r²SCAN predicts that In$_3$NAs$_2$ in P3m1, #156 (under an applied pressure of 4 GPa) has a length of lattice vector a of 3.975 angstrom, a lattice parameter c of 19.89 angstrom, a density ρ of 6.203 g/cm³, a mean NN distance of 2.373 angstrom, a distance from indium to the closest atom in its first coordination shell of 2.143 angstrom and a maximum first-shell bond length around indium of 2.600 angstrom.